Formula & Theory & Shortest bond from adsorbate Rh to surface Rh [Å] & Nearest-neighbour Cl_ads–Rh_surf distance [Å] & Rh–Cl bond length in the adsorbate [Å] \\
\hline
RhCl adsorbed on Rh(211) & rev-vdW-DF2 & 2.54 & 2.45 & 2.42 \\